DFT results

We ran PET-OMat-S (machine-learned potential) on rhombohedral AuK5Sb2 in R-3m, #166 and found that its shear modulus (VRH average) is 6.76 GPa, its polycrystalline Young's modulus (Hill) is 17.72 GPa, its c11 is 29.25 GPa, its c12 is 13.34 GPa, its c13 is 4.17 GPa and its c33 is 38.68 GPa.